Calculated properties

| Compound | System | Theory | Remark | ¹⁷O quadrupole coupling constant (C_Q) [MHz] |
|---|---|---|---|---|
| InGaZnO4 in the amorphous phase | O atom (bonded to 3 In; 3.04 Å from the defect) at an O vacancy holding one H (charge +1; as H on metal; the missing O was bonded to 2 In and 1 Ga; nearest metals Ga at 1.9 Å, In at 2.1 Å, In at 2.7 Å, In at 3.5 Å and In at 3.6 Å) | LAK on r²SCAN geometries | such values missed their lab check; a learned potential made the glass | 5.36 |